Computed values

C₁₈H₁₈N₂O [P1̄, triclinic]; r2SCAN+rVV10; energy separation between the two highest valence bands: 0.19 eV